Relaxed structures from a DFT study of the reaction SiH3CH3(g) → SiH2CH3* + H* (dissociative adsorption) at the two atoms of one dimer (bare Ge and bare Ge) on clean Ge(001)-2×1, strained by −1.5% in its plane

They can include metastable forms and reference structures, such as a clean host or a free molecule. Learned potentials proposed many of the starting structures, and made any amorphous part.

A slab (CGe112H38Si), relaxed in r2SCAN+rVV10 with the first 64 atoms held:
152
Lattice="15.761 0 0 0 15.761 0 0 0 27.5" pbc="T T F"
H 1.97 0.81 6
H 5.91 0.81 6
H 9.851 0.81 6
H 13.791 0.81 6
H 1.97 3.13 6
H 5.91 3.13 6
H 9.851 3.13 6
H 13.791 3.13 6
H 1.97 4.751 6
H 5.91 4.751 6
H 9.851 4.751 6
H 13.791 4.751 6
H 1.97 7.07 6
H 5.91 7.07 6
H 9.851 7.07 6
H 13.791 7.07 6
H 1.97 8.691 6
H 5.91 8.691 6
H 9.851 8.691 6
H 13.791 8.691 6
H 1.97 11.01 6
H 5.91 11.01 6
H 9.851 11.01 6
H 13.791 11.01 6
H 1.97 12.631 6
H 5.91 12.631 6
H 9.851 12.631 6
H 13.791 12.631 6
H 1.97 14.951 6
H 5.91 14.951 6
H 9.851 14.951 6
H 13.791 14.951 6
Ge 1.97 1.97 7.013
Ge 5.91 1.97 7.013
Ge 9.851 1.97 7.013
Ge 13.791 1.97 7.013
Ge 1.97 5.91 7.013
Ge 5.91 5.91 7.013
Ge 9.851 5.91 7.013
Ge 13.791 5.91 7.013
Ge 1.97 9.851 7.013
Ge 5.91 9.851 7.013
Ge 9.851 9.851 7.013
Ge 13.791 9.851 7.013
Ge 1.97 13.791 7.013
Ge 5.91 13.791 7.013
Ge 9.851 13.791 7.013
Ge 13.791 13.791 7.013
Ge 0 1.97 8.442
Ge 3.94 1.97 8.442
Ge 7.88 1.97 8.442
Ge 11.821 1.97 8.442
Ge 0 5.91 8.442
Ge 3.94 5.91 8.442
Ge 7.88 5.91 8.442
Ge 11.821 5.91 8.442
Ge 0 9.851 8.442
Ge 3.94 9.851 8.442
Ge 7.88 9.851 8.442
Ge 11.821 9.851 8.442
Ge 0 13.791 8.442
Ge 3.94 13.791 8.442
Ge 7.88 13.791 8.442
Ge 11.821 13.791 8.442
Ge 4.003 0 9.87
Ge 7.869 0 9.866
Ge 11.881 -0.001 9.869
Ge 15.747 0 9.866
Ge 3.955 3.94 9.867
Ge 7.821 3.941 9.871
Ge 11.832 3.938 9.862
Ge 15.698 3.94 9.868
Ge 4.002 7.88 9.87
Ge 7.867 7.881 9.865
Ge 11.878 7.88 9.867
Ge 15.746 7.881 9.864
Ge 3.955 11.82 9.866
Ge 7.821 11.821 9.871
Ge 11.835 11.824 9.86
Ge 15.699 11.822 9.868
Ge 1.998 0.001 11.208
Ge 9.878 0 11.213
Ge 1.942 3.939 11.206
Ge 9.827 3.941 11.211
Ge 1.996 7.882 11.207
Ge 9.876 7.88 11.209
Ge 1.943 11.821 11.206
Ge 9.83 11.822 11.206
Ge 5.944 -0.001 11.385
Ge 13.821 -0.001 11.381
Ge 5.88 3.943 11.387
Ge 13.755 3.938 11.376
Ge 5.941 7.88 11.384
Ge 13.819 7.881 11.376
Ge 5.88 11.817 11.386
Ge 13.757 11.824 11.376
Ge 1.97 1.971 12.616
Ge 9.851 1.97 12.618
Ge 1.961 5.91 12.612
Ge 9.838 5.908 12.613
Ge 1.965 9.852 12.616
Ge 9.844 9.856 12.604
Ge 1.969 13.79 12.613
Ge 9.848 13.789 12.618
Ge 13.774 5.907 12.843
Ge 13.775 9.854 12.843
Ge 5.912 1.971 12.857
Ge 13.787 1.969 12.851
Ge 5.91 5.914 12.865
Ge 5.911 9.847 12.862
Ge 5.912 13.789 12.859
Ge 13.786 13.791 12.854
Ge 3.863 1.84 14.217
Ge 11.745 1.835 14.218
Ge 0.073 2.101 14.212
Ge 7.959 2.099 14.219
Ge 0.058 5.766 14.202
Ge 7.972 5.775 14.209
Ge 3.851 6.049 14.215
Ge 11.733 6.057 14.208
Ge 3.857 9.722 14.217
Ge 11.733 9.707 14.205
Ge 0.059 9.993 14.201
Ge 7.978 9.979 14.191
Ge 7.957 13.648 14.224
Ge 0.074 13.656 14.211
Ge 3.861 13.928 14.215
Ge 11.74 13.923 14.219
Ge 2.953 3.943 15.018
Ge 10.847 3.945 15.007
Ge 0.937 7.88 14.991
Ge 2.954 11.826 15.018
Ge 10.839 11.814 15.011
Ge 0.978 15.759 15.015
Ge 8.862 15.755 15.022
Ge 8.821 7.882 15.124
Ge 8.475 3.94 15.847
Ge 3.3 7.888 15.838
Ge 3.357 0.003 15.856
Ge 11.242 -0.001 15.858
Ge 0.57 3.94 15.851
Ge 11.267 7.882 15.874
Ge 0.57 11.819 15.852
Ge 8.462 11.799 15.85
H 5.84 5.973 16.879
H 8.196 7.892 16.935
H 6.077 9.04 16.928
Si 6.869 8.057 17.7
C 6.086 6.385 17.86
H 6.755 5.687 18.366
H 5.159 6.465 18.433
H 7.302 8.631 18.996

A slab (CGe112H38Si), relaxed in r2SCAN+rVV10 with the first 64 atoms held:
152
Lattice="15.761 0 0 0 15.761 0 0 0 27.5" pbc="T T F"
H 1.97 0.81 6
H 5.91 0.81 6
H 9.851 0.81 6
H 13.791 0.81 6
H 1.97 3.13 6
H 5.91 3.13 6
H 9.851 3.13 6
H 13.791 3.13 6
H 1.97 4.751 6
H 5.91 4.751 6
H 9.851 4.751 6
H 13.791 4.751 6
H 1.97 7.07 6
H 5.91 7.07 6
H 9.851 7.07 6
H 13.791 7.07 6
H 1.97 8.691 6
H 5.91 8.691 6
H 9.851 8.691 6
H 13.791 8.691 6
H 1.97 11.01 6
H 5.91 11.01 6
H 9.851 11.01 6
H 13.791 11.01 6
H 1.97 12.631 6
H 5.91 12.631 6
H 9.851 12.631 6
H 13.791 12.631 6
H 1.97 14.951 6
H 5.91 14.951 6
H 9.851 14.951 6
H 13.791 14.951 6
Ge 1.97 1.97 7.013
Ge 5.91 1.97 7.013
Ge 9.851 1.97 7.013
Ge 13.791 1.97 7.013
Ge 1.97 5.91 7.013
Ge 5.91 5.91 7.013
Ge 9.851 5.91 7.013
Ge 13.791 5.91 7.013
Ge 1.97 9.851 7.013
Ge 5.91 9.851 7.013
Ge 9.851 9.851 7.013
Ge 13.791 9.851 7.013
Ge 1.97 13.791 7.013
Ge 5.91 13.791 7.013
Ge 9.851 13.791 7.013
Ge 13.791 13.791 7.013
Ge 0 1.97 8.442
Ge 3.94 1.97 8.442
Ge 7.88 1.97 8.442
Ge 11.821 1.97 8.442
Ge 0 5.91 8.442
Ge 3.94 5.91 8.442
Ge 7.88 5.91 8.442
Ge 11.821 5.91 8.442
Ge 0 9.851 8.442
Ge 3.94 9.851 8.442
Ge 7.88 9.851 8.442
Ge 11.821 9.851 8.442
Ge 0 13.791 8.442
Ge 3.94 13.791 8.442
Ge 7.88 13.791 8.442
Ge 11.821 13.791 8.442
Ge 4.003 -0.001 9.869
Ge 7.868 0 9.866
Ge 11.882 -0.001 9.868
Ge 15.747 0 9.866
Ge 3.954 3.94 9.866
Ge 7.822 3.941 9.871
Ge 11.835 3.939 9.863
Ge 15.698 3.941 9.869
Ge 4.002 7.88 9.869
Ge 7.868 7.881 9.866
Ge 11.878 7.88 9.868
Ge 15.746 7.88 9.866
Ge 3.954 11.82 9.866
Ge 7.822 11.821 9.871
Ge 11.833 11.823 9.862
Ge 15.697 11.821 9.868
Ge 1.998 0 11.208
Ge 1.942 3.94 11.208
Ge 9.829 3.941 11.209
Ge 1.998 7.881 11.208
Ge 9.877 7.879 11.211
Ge 1.941 11.82 11.206
Ge 9.829 11.818 11.209
Ge 9.878 15.758 11.209
Ge 13.821 0.001 11.381
Ge 5.88 3.943 11.383
Ge 13.756 3.942 11.382
Ge 5.942 7.881 11.383
Ge 13.819 7.88 11.379
Ge 5.879 11.82 11.383
Ge 13.755 11.822 11.379
Ge 5.942 15.758 11.382
Ge 1.968 1.97 12.616
Ge 9.853 1.968 12.612
Ge 1.966 5.91 12.616
Ge 9.842 5.905 12.614
Ge 1.963 9.852 12.614
Ge 9.845 9.853 12.611
Ge 1.968 13.789 12.614
Ge 9.85 13.788 12.617
Ge 13.774 9.851 12.848
Ge 5.908 1.97 12.851
Ge 13.787 1.971 12.852
Ge 5.912 5.912 12.861
Ge 13.775 5.912 12.854
Ge 5.909 9.851 12.856
Ge 5.91 13.789 12.859
Ge 13.784 13.792 12.853
Ge 3.863 1.841 14.215
Ge 11.742 1.837 14.217
Ge 0.073 2.103 14.213
Ge 7.957 2.094 14.206
Ge 0.066 5.773 14.21
Ge 7.972 5.773 14.202
Ge 3.861 6.051 14.217
Ge 11.729 6.063 14.219
Ge 3.857 9.729 14.211
Ge 11.732 9.709 14.215
Ge 0.062 9.988 14.206
Ge 7.971 9.987 14.191
Ge 7.958 13.648 14.221
Ge 0.072 13.658 14.21
Ge 3.859 13.928 14.216
Ge 11.74 13.926 14.22
Ge 0.977 0 15.015
Ge 2.957 3.946 15.016
Ge 10.842 3.946 15.007
Ge 0.956 7.883 15.009
Ge 2.946 11.828 15.02
Ge 10.841 11.818 15.014
Ge 8.86 15.754 15.018
Ge 8.801 7.884 15.124
Ge 8.466 3.927 15.837
Ge 3.334 7.893 15.84
Ge 3.356 0.005 15.855
Ge 11.239 0.002 15.858
Ge 0.577 3.941 15.853
Ge 11.246 7.889 15.884
Ge 0.562 11.82 15.852
Ge 8.461 11.804 15.851
H 7.85 8.039 16.783
H 6.12 5.629 17.304
C 6.184 6.324 18.143
H 8.984 6.374 18.123
H 5.334 7.008 18.094
Si 7.79 7.247 18.104
H 6.113 5.745 19.067
H 7.905 8.307 19.132

A slab (CGe112H38Si), relaxed in r2SCAN+rVV10 with the first 64 atoms held:
152
Lattice="15.761 0 0 0 15.761 0 0 0 27.5" pbc="T T F"
H 1.97 0.81 6
H 5.91 0.81 6
H 9.851 0.81 6
H 13.791 0.81 6
H 1.97 3.13 6
H 5.91 3.13 6
H 9.851 3.13 6
H 13.791 3.13 6
H 1.97 4.751 6
H 5.91 4.751 6
H 9.851 4.751 6
H 13.791 4.751 6
H 1.97 7.07 6
H 5.91 7.07 6
H 9.851 7.07 6
H 13.791 7.07 6
H 1.97 8.691 6
H 5.91 8.691 6
H 9.851 8.691 6
H 13.791 8.691 6
H 1.97 11.01 6
H 5.91 11.01 6
H 9.851 11.01 6
H 13.791 11.01 6
H 1.97 12.631 6
H 5.91 12.631 6
H 9.851 12.631 6
H 13.791 12.631 6
H 1.97 14.951 6
H 5.91 14.951 6
H 9.851 14.951 6
H 13.791 14.951 6
Ge 1.97 1.97 7.013
Ge 5.91 1.97 7.013
Ge 9.851 1.97 7.013
Ge 13.791 1.97 7.013
Ge 1.97 5.91 7.013
Ge 5.91 5.91 7.013
Ge 9.851 5.91 7.013
Ge 13.791 5.91 7.013
Ge 1.97 9.851 7.013
Ge 5.91 9.851 7.013
Ge 9.851 9.851 7.013
Ge 13.791 9.851 7.013
Ge 1.97 13.791 7.013
Ge 5.91 13.791 7.013
Ge 9.851 13.791 7.013
Ge 13.791 13.791 7.013
Ge 0 1.97 8.442
Ge 3.94 1.97 8.442
Ge 7.88 1.97 8.442
Ge 11.821 1.97 8.442
Ge 0 5.91 8.442
Ge 3.94 5.91 8.442
Ge 7.88 5.91 8.442
Ge 11.821 5.91 8.442
Ge 0 9.851 8.442
Ge 3.94 9.851 8.442
Ge 7.88 9.851 8.442
Ge 11.821 9.851 8.442
Ge 0 13.791 8.442
Ge 3.94 13.791 8.442
Ge 7.88 13.791 8.442
Ge 11.821 13.791 8.442
Ge 4.003 0 9.87
Ge 7.868 0 9.867
Ge 11.879 0 9.87
Ge 15.746 0 9.866
Ge 3.955 3.941 9.868
Ge 7.821 3.941 9.872
Ge 11.834 3.937 9.859
Ge 15.7 3.94 9.869
Ge 4.002 7.88 9.869
Ge 7.867 7.881 9.865
Ge 11.88 7.88 9.865
Ge 15.746 7.881 9.865
Ge 3.956 11.82 9.867
Ge 7.821 11.82 9.871
Ge 11.835 11.824 9.859
Ge 15.7 11.821 9.869
Ge 1.997 0.001 11.208
Ge 9.876 0 11.216
Ge 1.943 3.941 11.21
Ge 9.831 3.936 11.206
Ge 1.997 7.881 11.207
Ge 9.878 7.88 11.204
Ge 1.943 11.82 11.209
Ge 9.832 11.823 11.205
Ge 5.943 0 11.386
Ge 13.819 0 11.382
Ge 5.879 3.945 11.389
Ge 13.755 3.938 11.375
Ge 5.94 7.88 11.383
Ge 13.818 7.88 11.377
Ge 5.88 11.817 11.388
Ge 13.755 11.824 11.375
Ge 1.969 1.971 12.616
Ge 9.848 1.971 12.621
Ge 1.968 5.913 12.617
Ge 9.847 5.905 12.599
Ge 1.967 9.849 12.617
Ge 9.847 9.856 12.599
Ge 1.968 13.791 12.613
Ge 9.845 13.788 12.619
Ge 13.771 5.906 12.844
Ge 13.771 9.855 12.842
Ge 5.911 1.972 12.858
Ge 13.784 1.971 12.853
Ge 5.911 5.916 12.867
Ge 5.91 9.844 12.863
Ge 5.91 13.789 12.86
Ge 13.783 13.791 12.854
Ge 3.862 1.838 14.217
Ge 11.739 1.84 14.222
Ge 0.072 2.102 14.212
Ge 7.955 2.106 14.225
Ge 0.057 5.763 14.198
Ge 7.985 5.777 14.187
Ge 3.855 6.046 14.223
Ge 11.73 6.054 14.208
Ge 3.856 9.72 14.223
Ge 11.73 9.708 14.207
Ge 0.055 9.996 14.196
Ge 7.984 9.977 14.183
Ge 0.073 13.658 14.21
Ge 7.955 13.65 14.226
Ge 3.859 13.926 14.216
Ge 11.738 13.925 14.219
Ge 0.977 -0.001 15.016
Ge 2.954 3.94 15.02
Ge 10.836 3.948 15.014
Ge 0.918 7.88 14.992
Ge 2.951 11.824 15.019
Ge 10.84 11.816 15.013
Ge 8.859 15.759 15.024
Ge 8.823 7.879 15.126
Ge 8.458 3.958 15.847
Ge 3.279 7.884 15.835
Ge 0.566 11.819 15.849
Ge 8.46 11.795 15.846
Ge 3.355 0.001 15.856
Ge 11.239 0.001 15.859
Ge 0.57 3.94 15.851
Ge 11.268 7.881 15.877
H 6.059 6.684 16.566
H 6.069 9.145 16.584
H 8.093 7.896 16.906
Si 6.569 7.907 17.22
C 6.399 7.902 19.068
H 5.338 7.905 19.328
H 6.858 7.016 19.504
H 6.862 8.789 19.5
